With PBE0-D3(BJ)/SMD//B3LYP-D4, we obtain for the aqueous oxidation of the Si-Si bond of SiH(NH2)2-SiH3 (a cluster model of silicon-rich nitride) by peracetic acid (3 additional explicit water molecules, 1 M etchant, stepwise oxidation) (remark: this method missed its lab check) a Gibbs energy of the reactant complex relative to the separated reactants (25 °C) of 18.5 kJ/mol, a Gibbs energy of the first transition state relative to the separated reactants (Si-O forms, 25 °C) of 32.2 kJ/mol, a Gibbs energy of the intermediate relative to the separated reactants (adduct, 25 °C) of -18.7 kJ/mol, a Gibbs energy of the second transition state relative to the separated reactants (2 Si-O bonds form, Si-Si breaks and O-O breaks, 25 °C) of -2.1 kJ/mol and a Gibbs energy of the product complex relative to the separated reactants (25 °C) of -570.8 kJ/mol.
With r²SCAN with a full core hole, we obtain for an O atom (neighbours Zn at 2.06 Å (which has 4 O), Zn at 2.17 Å (5 O), In at 2.22 Å (6 O), In at 2.29 Å (6 O), In at 2.29 Å (6 O)) in a-InZnO (In:Zn = 1:1) (pristine, quenched model 6, 1 eV broadening, energies calibrated against the measured ZnO peak) (remark: such values missed their lab check; a learned potential made the glass) an onset of the O K-edge absorption (where the cross-section reaches 0.25 Mb) of 532.16 eV, a centroid of the O K-edge absorption (over 528 to 548 eV) of 538.06 eV, a peak energy of the O K-edge absorption (1st of 3 peaks) of 534.0 eV, a peak energy of the O K-edge absorption (2nd of 3 peaks) of 536.0 eV and a peak energy of the O K-edge absorption (3rd of 3 peaks) of 539.4 eV.
Calculations on gaseous Ir(Me-amd)(C2H4) (name: (N,N'-dimethylacetamidinato)(ethylene)iridium) with binary-encounter-Bethe (BEB) theory on G0W0 levels//ωB97X-D3(BJ) (remark: not checked against measurements) yield a total electron-impact ionization cross section at 8 eV of 0.800 Å², a total electron-impact ionization cross section at 10 eV of 2.63 Å², a total electron-impact ionization cross section at 12 eV of 4.69 Å², a total electron-impact ionization cross section at 15 eV of 8.29 Å², a total electron-impact ionization cross section at 20 eV of 14.9 Å² and a total electron-impact ionization cross section at 30 eV of 23.9 Å².
Calculations on a surface In atom (bonded to 3 As, and to Cl of the adsorbate; 0.3 Å below the adsorbate-free surface's top heavy atom) beside the adsorbed product of the step TiCl4 → TiCl3* + Cl* on bare InAs(110) (coverage 0.64 per nm²) with HSE06 ΔSCF on r²SCAN+rVV10 geometries (remark: its lab check passed, but had no case like this; its calibration, in a metal, may not carry over; the product may have lower forms) yield a core-level In 3d5/2 binding energy (from the vacuum level of the adsorbate-free surface, calibrated to one measured line) of 449.10 eV.
With r2SCAN, we obtain for a silicon-for-zirconium substitution complexed with a strontium-for-zirconium substitution (SiZr–SrZr) in monoclinic ZrO<sub>2</sub> (lowest-energy configuration for each charge state) (remark: not checked against measurements) a relaxation volume (charge -2, Fermi level at the valence band top) of 23.0 Å³, a relaxation volume (charge -2, Fermi level at the conduction band bottom) of 22.7 Å³, a slope of the formation energy with tensile biaxial strain in the (001) plane (charge -2, Fermi level at the valence band top) of -132 meV/% and a slope of the formation energy with tensile strain under uniaxial stress along [100] (charge -2, Fermi level at the valence band top) of -158 meV/%.
With rev-vdW-DF2//r²SCAN+rVV10, we obtain for the ligand transfer F* + AlH(CH3)2 → H* + AlF(CH3)2, which hands H to a top Al atom (originally bonded to 4 F and 2 O) on a-AlOF (lateral cell area of 1.39 nm²) (remark: r2SCAN+rVV10 missed its lab check on barriers; a higher saddle may lie on the way; a lower path may exist; a more strongly bound state lies off this path; one site of one small amorphous model; the barrier may be largely the molecule's release from another site; the ligand ends on another atom; the saddle may be that of another motion; the starting site has a lower form) an overall barrier (largest rise from any state to a later one, desorption included) of 1.75 eV.
With r²SCAN+rVV10//rev-vdW-DF2, we obtain for the reaction Ru(Me-amd)2(CO)2* + O* → Ru(Me-amd)(CO)2* + CH3NC(CH3)(O)NCH3* on Ru(10-15) precovered with 5.9 O per nm² (1.69 nm² cell, Me-amd: N,N'-dimethylacetamidinate) (remark: the same calculation in rev-vdW-DF2 missed its lab check on clean surfaces' barriers; the layer rearranges into a higher form than its reference, and a lower one may exist; the search may have missed a lower arrangement of the layer; the path's real top is probably higher; only an estimate, as no saddle converged) an activation barrier from the separately adsorbed reactants of 1.31 eV.
With rev-vdW-DF2, we obtain for the AlO* → Al* + O* step on the (110) surface of RuAl with mixed Al/Ru termination (remark: this method puts whole depositions too far uphill) a reaction energy (each species adsorbed separately) of -0.08 eV.